Simulation summary

transition-state theory on r2SCAN+rVV10 (no better than guessing on published processes) predicts that the initial uptake of MoCl5 after the inhibitor butanethiol (100 Pa; a layer with a one-molecule gap in each cell wherever it stays) on amorphous MoO3 with 4.1 OH per nm² (a model of molybdenum's native oxide) versus amorphous SiO2 with 4.1 OH per nm² (precursor at 10 Pa) (remark: this method missed its lab check on sticking probabilities; first steps on ideal surfaces, not a film's selectivity; one patch of a glass that a learned potential made; the limits are for a further step that takes 1 s or no time; the slab has a lower form; this approach missed its lab check on selectivity; uptake on SiO2 may be too low; uptake on oxidised Mo is rough) has a lower-bound log₁₀ uptake-rate ratio, oxidised Mo/SiO2, at 250 °C of -1.7, a lower-bound log₁₀ uptake-rate ratio, oxidised Mo/SiO2, at 400 °C of -1.3, an upper limit of log10 of the uptake rate on oxidised Mo over that on SiO2 at 250 °C of 1.0 and an upper limit of log10 of the uptake rate on oxidised Mo over that on SiO2 at 400 °C of 1.5.